Computed values

compound & symmetry & system & theory & remark & result & measured \\
\hline
Sn₃Ge₄C & P3m1 & uniaxial [0001] strain of +2% & PET-OMAD-S (machine-learned potential) & - & softest optical mode frequency at q = 0 (negative if unstable) 27.77 1/cm & - \\
InGaScP₃ & P6₃mc & - & DFT-PBEsol & - & second-order elastic constant C13 48.78 GPa; second-order elastic constant C33 123.7 GPa; second-order elastic constant C44 9.29 GPa; polycrystalline Poisson's ratio ν (Hill average) 0.377; polycrystalline P-wave velocity 5.004 km s⁻¹; polycrystalline transverse sound velocity 2.220 km s⁻¹ & - \\
Hg₂MnZnS₂Se₂ & P1 & - & DFT-PBEsol & - & average volume per atom 23.8 Å³/atom & - \\
TaTiWMo & P4mm & - & DFT-PBEsol & without LO-TO splitting & highest optical phonon frequency at Γ 286 1/cm & - \\
NaSrAlH₆ & F4̄3m & [001], [110] shear strain component = +4.5% & HSE06+BSE & - & n(589 nm) with excitonic effects 2.161 & - \\
NaSnGaF₆ & P3 & - & TASK & doubtful & electron effective mass m* 1.47 m_e & - \\
SrGe₂BrCl₅ & Cm & - & DFT-r2SCAN & doubtful: the cells may differ in a second way, such as a distortion that only some of them made, so their differences needn't come from the stated change & calculated band-gap energy 3.01 eV & - \\
Sc4CS3 & Cmmm & - & DFT-r2SCAN & - & calculated band-gap energy 0.00 eV & - \\
RbLiS & P4/nmm & - & DFT-PBEsol & - & calculated band-gap energy 2.86 eV & - \\
WMo₂Ru₂ & Fmm2 & - & DFT-r2SCAN & - & average volume per atom 15.2 Å³/atom & - \\
In₂GaTe₃ & P3̄m1 & - & DFT-r2SCAN & doubtful & ħω_p,c 5.134 eV & - \\
RhRu₃ & P6₃/mmc & - & LDA (VWN) & doubtful & N(E) within ~0.2 eV of EF 0.940 states/eV per atom & - \\
PdSbAs & Pmn2₁ & +1.6% (001) biaxial strain & DFT-HSE06 & - & average volume per atom 21.4 Å³/atom & - \\
PbHgBe₂Te₄ & P3m1 & - & DFT (LDA) & doubtful: it includes the strain energy of another functional's geometry & formation enthalpy -0.13 eV/atom & - \\
YRhH6 & R-3m & - & GAM & - & hole effective mass mh* harmonically averaged over directions 0.249 m_e & - \\
BeCdHgS₃ & Cm & - & DFT-PBEsol & - & electron effective mass m* 0.15 m_e & - \\
InAuAs₂ & P2/m & - & PET-OMat-S (machine-learned potential) & - & formation enthalpy -0.08 eV/atom & - \\
Ti₂WC₂Si & P6₃mc & - & N12 & - & average volume per atom 11.4 Å³/atom & - \\
CdMg₇O₈ & P3m1 & - & DFT-HSE06 & - & calculated smallest direct gap 4.250 eV & - \\
fluorite-type Al₂Cu & Fm3̄m & - & DFT-PBEsol & - & formation enthalpy -0.18 eV/atom & Al2Cu (θ, I4/mcm): formation enthalpy -40.2 kJ/mol \\
AlNO₄ & I4̄ & - & DFT-r2SCAN & - & shear modulus (VRH average) 30.66 GPa; Young's modulus E in the Hill approximation 78.04 GPa; second-order elastic constant C11 110.0 GPa; second-order elastic constant C12 11.88 GPa; second-order elastic constant C13 48.89 GPa & - \\
Na₂CdBr₄ & Cmmm & - & DFT-PBEsol & - & average volume per atom 29.0 Å³/atom & - \\
HfNb₃ & P4/mmm & - & DFT-HSE06 & - & softest optical mode frequency at q = 0 (negative if unstable) 30.94 1/cm & - \\
Mn₄STe₃ & R3m & - & PET-OMat-S (machine-learned potential) & not the ground state & second-order elastic constant C44 7.64 GPa; polycrystalline Poisson's ratio ν (Hill average) 0.346; polycrystalline P-wave velocity 2.993 km s⁻¹; polycrystalline transverse sound velocity 1.453 km s⁻¹; Debye characteristic temperature from elastic data 157.7 K & - \\
Nb₃Co₂Cu & P3̄m1 & uniaxial [112̄0] strain of -2% & HISS & - & average volume per atom 13.8 Å³/atom & - \\
ZnAl₂SiP₄ & I4̄2m & fixed ZnGa₂SiP₄ cell & DFT-PBEsol & - & softest optical mode frequency at q = 0 (negative if unstable) 110.9 1/cm & - \\
Al₄GaNPAs₃ & Cm & - & DFT-PBEsol & - & frequency of the highest optical mode at Γ in the computed cell 684.5 1/cm; excess enthalpy over a mechanical mixture of Cm Ga₅NPAs₃ and Cm Al₅NPAs₃ 26.28 meV atom⁻¹ & - \\
Zr₃Nb₂TiN₆ & P3m1 & - & DFT-r2SCAN & - & N(E) within ~0.4 eV of EF 0.313 states/eV per atom & - \\
NbRh₃Ga₂ & P4/mmm & - & DFT-r2SCAN & - & N(E) within ~0.2 eV of EF 0.321 states/eV per atom & - \\
Li₂ThBr₆ & P3̄1m & - & HSE06+D3(BJ) & - & calculated smallest direct gap 5.423 eV; hole effective mass mh* harmonically averaged over directions 1.063 m_e; shear modulus (VRH average) 9.84 GPa; Young's modulus E in the Hill approximation 25.00 GPa; second-order elastic constant C11 41.25 GPa; second-order elastic constant C12 12.70 GPa & - \\
Ga₂AlP₂As & Cm & uniaxial [100] strain of +1.6% & DFT-r2SCAN & without LO-TO splitting & highest optical phonon frequency at Γ 431 1/cm & - \\
Mg4IrCu & I422 & at 7.5 GPa & DFT-HSE06 & without LO-TO splitting & highest optical phonon frequency at Γ 340 1/cm & - \\